Sr2Hf3O8 (No. 12); DFT-r2SCAN; dE_g/dT at 300 K -0.80 meV/K; zero-point renormalisation (ZPR) of E_g -578 meV; vibrational correction to the energy gap at 300 K including zero-point motion -706 meV; band gap shift ΔE_g at 300 K relative to 0 K -128 meV; average electronic contribution to the dielectric constant 3.50
Sr2MgBi2 (No. 36); r2SCAN+SOC (remark: The undoped crystal's own electrons and holes change the coefficient by 10 μV/K or more up to 10¹⁸ per cm³ at 600 K and up to 10¹⁹ at 900 K, and the second set's often at heavier doping and lower temperature too. Those values hang on the gap, and on giving electrons and holes the same relaxation time. r2SCAN usually makes a gap too narrow. HSE06 gives these bands a gap of 0.47 eV); Seebeck coefficient S_c of the undoped material at 300 K 238 uV/K; Seebeck coefficient S_c of the undoped material at 600 K 49 uV/K; Seebeck coefficient S_c of the undoped material at 900 K 17 uV/K
SnGeS2 (Pmc21), at 600 K; r2SCAN+rVV10; a-axis κ_ph within one 100 nm crystallite 1.9 W m⁻¹ K⁻¹; intragranular κ_lat along the b axis (grain size 100 nm) 0.76 W m⁻¹ K⁻¹; κ_L ∥ c (within one 100 nm grain) 0.62 W m⁻¹ K⁻¹
ZnInGaTe4 (No. 82), valence-band holes; HSE06+SOC; maximum S²σ/τ at 300 K 6.0 ×10¹⁰ W/(m K² s); maximum S²σ/τ at 600 K 19 ×10¹⁰ W/(m K² s); maximum S²σ/τ at 900 K 35 ×10¹⁰ W/(m K² s)
InMo3Se3 (P63/m); HSE06+SOC; intrinsic σ/τ at 300 K 65 ×10¹⁸ per Ω m s; intrinsic σ/τ at 600 K 75 ×10¹⁸ per Ω m s; intrinsic σ/τ at 900 K 77 ×10¹⁸ per Ω m s
Bi2TiO5 (No. 36); DFT-r2SCAN (remark: without LO-TO splitting); highest optical phonon frequency at Γ 864 cm^-1
Zn5TeSe4 (No. 119); DFT-r2SCAN; frequency ω of the strongest infrared-active mode 200 cm^-1; IR intensity of the most intense mode 695 km/mol; ΣI_IR 1696 km/mol; highest polar LO phonon frequency 239 cm^-1
BiGaTeCl4 (I-4); r2SCAN+rVV10; ΔH_f -1.11 eV atom⁻¹
MgV4O10 (No. 2); r2SCAN+U and HSE06; optical dielectric constant 4.54; ionic part of the relative permittivity 12.6; refractive index n 2.13; n_max − n_min 0.304; below-gap reflectance 0.130; electronic polarisability 23.5 Å³ per formula unit
SrSnSe2 (No. 8), electrons in the conduction band; HSE06+SOC; maximum S²σ/τ at 300 K 4.5 ×10¹⁰ W/(m K² s); maximum S²σ/τ at 600 K 18 ×10¹⁰ W/(m K² s); maximum S²σ/τ at 900 K 42 ×10¹⁰ W/(m K² s)
Ca3Mg4In4 (Immm); DFT-r2SCAN; a-axis resistivity at 300 K 26 uOhm cm; resistivity ρ_b at T = 300 K 37 uOhm cm; ρ_c(300 K) 41 uOhm cm
CoP2 (P21/c); HSE06+SOC; thermoelectric power of the undoped crystal at 600 K 191 uV/K; thermoelectric power of the undoped crystal at 900 K 125 uV/K
CaTiSiO5 (C2/c), holes; HSE06+SOC; maximum S²σ/τ at 300 K 20 ×10¹⁰ W/(m K² s); maximum S²σ/τ at 600 K 32 ×10¹⁰ W/(m K² s); maximum S²σ/τ at 900 K 35 ×10¹⁰ W/(m K² s)
ScGeSbO6 (No. 102), at 600 K; DFT-r2SCAN; lattice thermal conductivity (κ_l) along [100] 8.7 W m⁻¹ K⁻¹; b-axis lattice thermal conductivity 8.7 W m⁻¹ K⁻¹; lattice thermal conductivity along [001] 10 W m⁻¹ K⁻¹
MgV2O2F8 (No. 12); r2SCAN+rVV10 (remark: without LO-TO splitting); highest optical phonon frequency at Γ 1129 cm^-1
Ca5Cr3O12Cl (No. 173); r2SCAN+U; u_rms of O along c at 298 K 0.104 Å; √⟨u_⊥c²⟩ of O at 298 K 0.118 Å
La2Si3O9 (No. 176), at 300 K; DFT-r2SCAN; frequency at 50% cumulative lattice thermal conductivity for 100 nm grains 70 cm^-1; frequency at 90% cumulative lattice thermal conductivity for 100 nm grains 399 cm^-1
YBO3 (No. 63), at 600 K; DFT-r2SCAN; lattice thermal conductivity (κ_l) along [100] 3.4 W m⁻¹ K⁻¹; b-axis lattice thermal conductivity 3.7 W m⁻¹ K⁻¹; lattice thermal conductivity along [001] 5.2 W m⁻¹ K⁻¹
Pb3TiO5 (No. 4), valence-band holes; r2SCAN+SOC; Seebeck coefficient (1e+18 cm⁻³ doping, 600 K) 647 uV/K; Seebeck coefficient (1e+19 cm⁻³ doping, 600 K) 449 uV/K; Seebeck coefficient (1e+20 cm⁻³ doping, 600 K) 257 uV/K; Seebeck coefficient (1e+21 cm⁻³ doping, 600 K) 102 uV/K
PrB2O4Cl (P-1); DFT-HSE06; optical dielectric constant 3.13; refractive index n 1.77; n_max − n_min 0.052; below-gap reflectance 0.077; electronic polarisability 10.5 Å³ per formula unit
Sr2Ca2Sb2O (No. 139); r2SCAN and r2SCAN+rVV10; static ε_r 17.1
BaMg2Sb2 (No. 164), electrons in the conduction band; HSE06+SOC; Seebeck coefficient (1e+18 cm⁻³ doping, 600 K) -606 uV/K; Seebeck coefficient (1e+19 cm⁻³ doping, 600 K) -408 uV/K; Seebeck coefficient (1e+20 cm⁻³ doping, 600 K) -218 uV/K; Seebeck coefficient (1e+21 cm⁻³ doping, 600 K) -69 uV/K
antiperovskite Mg3BiN, valence-band holes; r2SCAN+SOC (remark: The undoped crystal's own electrons and holes change the coefficient by 10 μV/K or more up to 10¹⁸ per cm³ at 900 K, and the second set's often at heavier doping and lower temperature too. Those values hang on the gap, and on giving electrons and holes the same relaxation time. r2SCAN usually makes a gap too narrow. HSE06 gives these bands a gap of 0.80 eV); maximum S²σ/τ at 300 K 4.7 ×10¹⁰ W/(m K² s); maximum S²σ/τ at 600 K 12 ×10¹⁰ W/(m K² s); maximum S²σ/τ at 900 K 25 ×10¹⁰ W/(m K² s)
CaCd2Sb2 (No. 164); HSE06+SOC; undoped conductivity σ along lattice vector a divided by scattering time τ at 300 K 2.9e-05 ×10¹⁸ per Ω m s; undoped conductivity σ along lattice vector a divided by scattering time τ at 600 K 0.023 ×10¹⁸ per Ω m s; undoped conductivity σ along lattice vector a divided by scattering time τ at 900 K 0.30 ×10¹⁸ per Ω m s; c-axis electrical conductivity per relaxation time σ/τ of the undoped material at 300 K 7.5e-06 ×10¹⁸ per Ω m s; c-axis electrical conductivity per relaxation time σ/τ of the undoped material at 600 K 0.0094 ×10¹⁸ per Ω m s; c-axis electrical conductivity per relaxation time σ/τ of the undoped material at 900 K 0.14 ×10¹⁸ per Ω m s
FeCH3PO3·H2O (P21); r2SCAN+rVV10 and HSE06; frequency ω of the strongest infrared-active mode 1095 cm^-1; IR intensity of the most intense mode 841 km/mol; ΣI_IR 5238 km/mol; highest polar LO phonon frequency 3665 cm^-1
L12 FeNi3 (Pm-3m); DFT-r2SCAN; mean coefficient of linear thermal expansion at 1000 K 11.3 10⁻⁶/K; mean coefficient of linear thermal expansion at 1300 K 11.3 10⁻⁶/K
AgCuAl2Te4 (I-4); r2SCAN+SOC; intrinsic σ/τ at 900 K 0.00045 ×10¹⁸ per Ω m s
Ruddlesden–Popper Cs2SnI2Cl2 (No. 139); r2SCAN+SOC; intrinsic carrier density at 900 K 5e+15 cm^-3
kalsilite (KAlSiO4) (No. 173); DFT-r2SCAN; nearest-neighbour bond length d(Si–O) 1.62 Å; nearest-neighbour bond length d(Al–O) 1.74 Å; nearest-neighbour bond length d(K–O) 2.93 Å
CaGeF6 (No. 225), electrons in the conduction band; r2SCAN+SOC; Seebeck coefficient (1e+18 cm⁻³ doping, 900 K) -586 uV/K; Seebeck coefficient (1e+19 cm⁻³ doping, 900 K) -389 uV/K; Seebeck coefficient (1e+20 cm⁻³ doping, 900 K) -200 uV/K; Seebeck coefficient (1e+21 cm⁻³ doping, 900 K) -63 uV/K
AlPO4 (No. 5); DFT-r2SCAN (remark: signs depend on the cell's orientation); piezoelectric constant e14 0.00 C/m²; piezoelectric constant e16 -0.03 C/m²; piezoelectric constant e21 -0.01 C/m²; piezoelectric constant e22 0.06 C/m²; piezoelectric constant e23 0.02 C/m²; piezoelectric constant e25 0.02 C/m²
CuAlTeSe (No. 24); DFT-r2SCAN; root mean square displacement (RMSD) of Te along the crystallographic a axis at 298 K 0.100 Å; rms displacement u_rms of Te along [010] at T = 298 K 0.095 Å; u_rms of Te along c at 298 K 0.098 Å; root mean square displacement (RMSD) of Se along the crystallographic a axis at 298 K 0.098 Å; rms displacement u_rms of Se along [010] at T = 298 K 0.098 Å; u_rms of Se along c at 298 K 0.100 Å